glassy SiO$_2$ of low density, reaction Si-O + H2O → Si-OH + H-O of one molecule with one Si-O bond, scission of a representative 1.63 Å bond, with 4 O around the attacked silicon and 2 Si subtending 136° at the leaving oxygen / r2SCAN+rVV10 (remark: not checked against measurements; the glass is a bond-switching model) / energy of the pre-reaction complex relative to the gas-phase molecule and the bare glass -0.15 eV
vitreous TiO$_2$, reaction Ti-O + H2O → Ti-OH + H-O of one molecule with one Ti-O bond, scission of a representative 1.77 Å bond, with 6 O around the attacked titanium and 2 Ti subtending 155° at the leaving oxygen / r2SCAN on r2SCAN+rVV10 geometries (remark: not checked against measurements; a learned potential made the glass; other bonds change too; the search is unsure in glasses with a metal) / energy of the pre-reaction complex relative to the gas-phase molecule and the bare glass 0.42 eV
Si$_{27}$C$_{18}$O$_{45}$H$_{54}$ model of porous organosilicate glass (SiCOH) with two methyls for every three silicon atoms, reaction Si-O + HBr → Si-Br + H-O of one molecule with one Si-O bond, scission of a representative 1.62 Å bond, with 4 O around the attacked silicon and 2 Si subtending 141° at the leaving oxygen / r2SCAN on r2SCAN+rVV10 geometries (remark: not checked against measurements; the glass is a bond-switching model) / energy of the pre-reaction complex relative to the gas-phase molecule and the bare glass -0.17 eV
amorphous Si$_{28}$B$_6$P$_4$O$_{75}$ (BPSG, 3 B : 2 P : 14 Si), reaction B-O + HCl → B-Cl + H-O of one molecule with one B-O bond, one scissile bond (1.37 Å, chosen for a low TS), attacked B center bound to 3 O, leaving-group O to 1 B and 1 Si at 118° to the scissile bond / r2SCAN+rVV10 (remark: not checked against measurements; the glass is a bond-switching model) / energy of the pre-reaction complex relative to the gas-phase molecule and the bare glass -0.59 eV
amorphous Si$_{36}$N$_{22}$C$_{28}$H$_{54}$ (SiCN:H, [H] = 39 at.%), reaction Si-CH3 + CH3OH → Si-OCH3 + CH4 of one molecule with one Si-CH3 bond, at a typical Si–C linkage of 1.87 Å, target Si bonded to 1 N and 3 C, leaving C to 3 H and 1 Si, with Si–C–X angles of 111°, 111° and 112° / r2SCAN on r2SCAN+rVV10 geometries (remark: not checked against measurements; the glass is a bond-switching model) / energy of the pre-reaction complex relative to the gas-phase molecule and the bare glass -0.26 eV
Si$_{44}$N$_{62}$H$_{26}$ supercell representing amorphous SiN:H with 20 at% H, reaction Si-N + NH3 → Si-NH2 + H-N of one molecule with one Si-N bond, attack at the Si of one SiN4 unit, 1.71 Å bond taken as typical, leaving N shared by 3 Si at 111° and 131° to this bond / rev-vdW-DF2 on r2SCAN+rVV10 geometries (remark: not checked against measurements; the glass is a bond-switching model) / energy of the pre-reaction complex relative to the gas-phase molecule and the bare glass 1.10 eV
amorphous SiBCN with 8% H (modelled as Si28B24N54C8H10), reaction B-C + H2 → B-H + H-C of one molecule with one B-C bond, at one 1.57 Å bond picked as typical, with the attacked B bonded to 2 N and 1 C, and the leaving C to 2 B and 2 Si at angles of 108°, 113° and 114° to the bond / rev-vdW-DF2 on r2SCAN+rVV10 geometries (remark: not checked against measurements; the glass is a bond-switching model; this glass's gap and easiest reactions may be those of defects) / energy of the pre-reaction complex relative to the gas-phase molecule and the bare glass 0.41 eV
vitreous TiSi$_2$O$_6$, reaction Ti-O + H2O → Ti-OH + H-O of one molecule with one Ti-O bond, reaction at Ti in 4-fold O coordination, cleaving a representative 1.79 Å bond to O that links 1 Si and 1 Ti at an angle of 165° / rev-vdW-DF2 on r2SCAN+rVV10 geometries (remark: not checked against measurements; a learned potential made the glass; other bonds change too; the search is unsure in glasses with a metal; counted from a lower form of the glass) / energy of the pre-reaction complex relative to the gas-phase molecule and the bare glass -0.73 eV
amorphous organosilica (SiCOH) with a quarter of its siloxane linkages replaced by Si-CH$_2$-Si (represented by Si$_{32}$C$_{16}$O$_{48}$H$_{32}$), reaction Si-C + HCl → Si-Cl + H-C of one molecule with one Si-C bond, one bond chosen for product stability, 1.9 Å long, coordination 1 O + 3 C at the attacked Si and 2 H + 2 Si at the leaving C, angles to the bond at that C 108°, 109°, 117° / PBE0-D3(BJ) on r2SCAN+rVV10 geometries (remark: not checked against measurements; the glass is a bond-switching model) / energy of the pre-reaction complex relative to the gas-phase molecule and the bare glass -0.23 eV
organosilicate glass (SiCOH) with one methyl group to each Si (modelled as Si22C22O33H66), reaction Si-O + H2O → Si-OH + H-O of one molecule with one Si-O bond, at one 1.63 Å bond picked as typical, with the attacked Si bonded to 3 O and 1 C, and the leaving O to 2 Si at an angle of 148° to the bond / r2SCAN+rVV10 (remark: not checked against measurements; the glass is a bond-switching model) / energy of the pre-reaction complex relative to the gas-phase molecule and the bare glass -0.30 eV
amorphous Si$_{46}$N$_{32}$C$_{26}$H$_{28}$ (SiCN:H, [H] = 21 at.%), reaction Si-C + H2O → Si-OH + H-C of one molecule with one Si-C bond, at one 1.92 Å bond picked as typical, with the attacked Si bonded to 1 H, 1 N and 2 C, and the leaving C to 4 Si at angles of 97°, 111° and 119° to the bond / PBE0-D3(BJ) on r2SCAN+rVV10 geometries (remark: not checked against measurements; the glass is a bond-switching model; this glass's gap and easiest reactions may be those of defects) / energy of the pre-reaction complex relative to the gas-phase molecule and the bare glass -0.52 eV
amorphous LaAlO3, reaction La-O + NH3 → La-NH2 + H-O of one molecule with one La-O bond, at one 2.37 Å bond picked for a low product, with the attacked La bonded to 6 O, and the leaving O to 4 La at angles of 96°, 115° and 138° to the bond / rev-vdW-DF2 on r2SCAN+rVV10 geometries (remark: not checked against measurements; a learned potential made the glass; other bonds change too; the search is unsure in glasses with a metal) / energy of the pre-reaction complex relative to the gas-phase molecule and the bare glass -0.72 eV
phosphosilicate glass with one P to eight Si (modelled as Si32P4O74), reaction P=O + HF → P(F)-OH of one molecule with one P=O bond, at one 1.46 Å bond picked for a low transition state, with the attacked P bonded to 4 O, and the double bond's O to 1 P / r2SCAN on r2SCAN+rVV10 geometries (remark: not checked against measurements; the glass is a bond-switching model) / energy of the pre-reaction complex relative to the gas-phase molecule and the bare glass -0.48 eV
amorphous Al2SiO5, reaction Al-O + H2O → Al-OH + H-O of one molecule with one Al-O bond, at one 1.92 Å bond picked for a low transition state, with the attacked Al bonded to 5 O, and the leaving O to 3 Al at angles of 124° and 127° to the bond / PBE0-D3(BJ) on r2SCAN+rVV10 geometries (remark: not checked against measurements; a learned potential made the glass; the search is unsure in glasses with a metal) / energy of the pre-reaction complex relative to the gas-phase molecule and the bare glass -1.64 eV
amorphous SiOCN with 11 at.% H (Si$_{40}$O$_{40}$N$_{18}$C$_{10}$H$_{14}$ model), reaction Si-N + HF → Si-F + H-N of one molecule with one Si-N bond, one reaction site picked for a low-lying product, bond length 1.75 Å, first shell of the attacked Si: 2 O and 2 N, of the leaving N: 3 Si at 125° and 126° to the bond / rev-vdW-DF2 on r2SCAN+rVV10 geometries (remark: not checked against measurements; the glass is a bond-switching model) / energy of the pre-reaction complex relative to the gas-phase molecule and the bare glass -0.39 eV
vitreous Al$_2$O$_3$, reaction Al-O + H2O → Al-OH + H-O of one molecule with one Al-O bond, breaking one 1.72 Å bond, chosen for its low saddle-point energy, between an attacked Al with 4 O ligands and a leaving O linking 3 Al at 127° and 148° to the bond / r2SCAN+rVV10 (remark: not checked against measurements; a learned potential made the glass; other bonds change too; the search is unsure in glasses with a metal; includes a lasting rearrangement of the glass) / energy of the pre-reaction complex relative to the gas-phase molecule and the bare glass -0.91 eV
low-k organosilicate glass (SiCOH) with a 1:3 CH3:Si ratio (Si$_{30}$C$_{10}$O$_{55}$H$_{30}$ supercell), reaction Si-CH3 + H2 → Si-H + CH4 of one molecule with one Si-CH3 bond, at a typical Si–C linkage of 1.84 Å, target Si bonded to 3 O and 1 C, leaving C to 3 H and 1 Si, with Si–C–X angles of 111°, 111° and 111° / PBE0-D3(BJ) on r2SCAN+rVV10 geometries (remark: not checked against measurements; the glass is a bond-switching model) / energy of the pre-reaction complex relative to the gas-phase molecule and the bare glass -0.07 eV
hydrogenated amorphous silicon, with 10% H (modelled as H12Si108), reaction Si-Si + NH3 → Si-NH2 + H-Si of one molecule with one Si-Si bond, at one 2.45 Å bond picked for a low product, with the attacked Si bonded to 1 H and 3 Si, and the leaving Si to 4 Si at angles of 109°, 119° and 122° to the bond / r2SCAN+rVV10 (remark: not checked against measurements; a learned potential made the glass; other bonds change too; some cells of the glass have a lower form; the energy may include a settling of the glass) / energy of the pre-reaction complex relative to the gas-phase molecule and the bare glass -1.62 eV
vitreous La$_2$Si$_2$O$_7$, reaction La-O + H2O → La-OH + H-O of one molecule with one La-O bond, breaking one 2.16 Å bond, chosen for its low saddle-point energy, between an attacked La with 6 O ligands and a leaving O linking 3 La at 127° and 138° to the bond / PBE0-D3(BJ) on r2SCAN+rVV10 geometries (remark: not checked against measurements; a learned potential made the glass; other bonds change too; the search is unsure in glasses with a metal) / energy of the pre-reaction complex relative to the gas-phase molecule and the bare glass -1.29 eV
vitreous Si$_2$N$_2$O, reaction Si-O + HF → Si-F + H-O of one molecule with one Si-O bond, single site chosen for a low-energy transition state: bond length 1.63 Å, Si under attack with 3 O and 1 N neighbors, departing O with 2 Si neighbors and a bond angle of 122° / rev-vdW-DF2 on r2SCAN+rVV10 geometries (remark: not checked against measurements; a learned potential made the glass) / energy of the pre-reaction complex relative to the gas-phase molecule and the bare glass -0.52 eV
SiCO glass without hydrogen (carbon content 9 at.%, represented by Si$_{42}$C$_{10}$O$_{64}$), reaction Si-C + H2 → Si-H + H-C of one molecule with one Si-C bond, single typical site, bond length 1.89 Å, target Si coordination: 3 O and 1 C, leaving C coordination: 4 Si, angles to the bond at C: 107°, 114°, 117° / r2SCAN+rVV10 (remark: not checked against measurements; the glass is a bond-switching model) / energy of the pre-reaction complex relative to the gas-phase molecule and the bare glass -0.13 eV
amorphous ZrO2, reaction Zr-O + H2 → Zr-H + H-O of one molecule with one Zr-O bond, at one 2.07 Å bond picked for a low transition state, with the attacked Zr bonded to 6 O, and the leaving O to 3 Zr at angles of 126° and 129° to the bond / rev-vdW-DF2 on r2SCAN+rVV10 geometries (remark: not checked against measurements; a learned potential made the glass; other bonds change too; the search is unsure in glasses with a metal) / energy of the pre-reaction complex relative to the gas-phase molecule and the bare glass 0.55 eV
vitreous CaMgSi$_2$O$_6$, reaction Si-O + H2O → Si-OH + H-O of one molecule with one Si-O bond, one scissile bond of 1.91 Å chosen for a low-energy product, 5 O around the attacked Si, 2 Si and 1 Mg around the leaving O at 93° and 138° to the scissile bond / r2SCAN on r2SCAN+rVV10 geometries (remark: not checked against measurements; a learned potential made the glass; other bonds change too; the search is unsure in glasses with a metal) / energy of the pre-reaction complex relative to the gas-phase molecule and the bare glass -0.44 eV
fluorosilicate glass (SiOF) with 7% F (modelled as Si36F8O68), reaction Si-O + H2 → Si-H + H-O of one molecule with one Si-O bond, at one 1.62 Å bond picked as typical, with the attacked Si bonded to 4 O, and the leaving O to 2 Si at an angle of 142° to the bond / rev-vdW-DF2 on r2SCAN+rVV10 geometries (remark: not checked against measurements; the glass is a bond-switching model) / energy of the pre-reaction complex relative to the gas-phase molecule and the bare glass -0.15 eV
hydrogenated amorphous SiC with 42 atomic percent hydrogen (simulated as Si$_{40}$C$_{44}$H$_{60}$), reaction Si-CH3 + HCl → Si-Cl + CH4 of one molecule with one Si-CH3 bond, at one 1.88 Å bond picked for a low transition state and as typical, with the attacked Si bonded to 4 C, and the leaving C to 3 H and 1 Si at angles of 106°, 108° and 120° to the bond / rev-vdW-DF2 on r2SCAN+rVV10 geometries (remark: not checked against measurements; the glass is a bond-switching model) / energy of the pre-reaction complex relative to the gas-phase molecule and the bare glass 0.34 eV
vitreous Na$_2$Si$_2$O$_5$, reaction Na-O + H2O → Na-OH + H-O of one molecule with one Na-O bond, at one typical 2.2 Å bond of the attacked NaO6 unit, leaving-group O attached to 1 Si and 3 Na, its other bonds at 93°, 103° and 124° to this one / PBE0-D3(BJ) on r2SCAN+rVV10 geometries (remark: not checked against measurements; a learned potential made the glass; other bonds change too; the search is unsure in glasses with a metal) / energy of the pre-reaction complex relative to the gas-phase molecule and the bare glass -0.80 eV
vitreous HfO$_2$, reaction Hf-O + NH3 → Hf-NH2 + H-O of one molecule with one Hf-O bond, attack at the Hf of one HfO6 unit, 2.25 Å bond taken as typical, leaving O shared by 3 Hf at 106° and 140° to this bond / r2SCAN on r2SCAN+rVV10 geometries (remark: not checked against measurements; a learned potential made the glass; other bonds change too; the search is unsure in glasses with a metal) / energy of the pre-reaction complex relative to the gas-phase molecule and the bare glass 0.99 eV
vitreous Zn$_2$SiO$_4$, reaction Si-O + HF → Si-F + H-O of one molecule with one Si-O bond, one typical bond, r(Si–O) = 1.65 Å, CN(attacked Si) = 4 O, CN(leaving O) = 1 Si + 2 Zn, θ at O = 117°, 134° relative to the bond / r2SCAN on r2SCAN+rVV10 geometries (remark: not checked against measurements; a learned potential made the glass; the search is unsure in glasses with a metal) / energy of the pre-reaction complex relative to the gas-phase molecule and the bare glass -0.03 eV
vitreous ZrSiO$_4$, reaction Zr-O + H2O → Zr-OH + H-O of one molecule with one Zr-O bond, at one representative 2.23 Å Zr–O bond, attacked Zr coordinated by 7 O, leaving O by 4 Zr at 97°, 109° and 140° to that bond / PBE0-D3(BJ) on r2SCAN+rVV10 geometries (remark: not checked against measurements; a learned potential made the glass; other bonds change too; the search is unsure in glasses with a metal) / energy of the pre-reaction complex relative to the gas-phase molecule and the bare glass -0.72 eV
amorphous SiO2 with one OH group to six Si (modelled as Si36O75H6), reaction Si-O + HCl → Si-Cl + H-O of one molecule with one Si-O bond, at one 1.61 Å bond picked for a low transition state, with the attacked Si bonded to 4 O, and the leaving O to 2 Si at an angle of 140° to the bond / rev-vdW-DF2 on r2SCAN+rVV10 geometries (remark: not checked against measurements; the glass is a bond-switching model) / energy of the pre-reaction complex relative to the gas-phase molecule and the bare glass -0.43 eV
amorphous GeS2, reaction Ge-S + H2O → Ge-OH + H-S of one molecule with one Ge-S bond, at one 2.15 Å bond picked for a low transition state, with the attacked Ge bonded to 3 S, and the leaving S to 2 Ge at an angle of 105° to the bond / PBE0-D3(BJ) on r2SCAN+rVV10 geometries (remark: not checked against measurements; a learned potential made the glass) / energy of the pre-reaction complex relative to the gas-phase molecule and the bare glass -1.41 eV
amorphous SiOₓ with x = 1.5 (modelled as Si44O66), reaction Si-O + H2O → Si-OH + H-O of one molecule with one Si-O bond, at one 1.64 Å bond picked as typical, with the attacked Si bonded to 4 O, and the leaving O to 2 Si at an angle of 124° to the bond / rev-vdW-DF2 on r2SCAN+rVV10 geometries (remark: not checked against measurements; the glass is a bond-switching model) / energy of the pre-reaction complex relative to the gas-phase molecule and the bare glass -0.58 eV